Within r2SCAN, orthorhombic NiGe (+1.6% (010) biaxial strain) is found to have a maximum first-shell bond length around germanium of 2.505 Å and an out-of-plane strain normal to (010) of -2.148 %.

Within r2SCAN, Sn3SiGe4 in Cm (at 1 GPa) is found to have a maximum first-shell bond length around germanium of 2.643 Å and a relative volume change of -1.665 %.